* parallel bilayer of MoSi2N4 in AbBcBbA AbBcBbA stacking, at -4% biaxial strain, sites lettered from the bottom, anions in capitals: DFT (LDA) (remark: not checked against measurements) energy vs. the AbBcBbA BcCaCcB stacking 30.05 meV per unit cell, interlayer distance between facing atomic planes 3.512 Å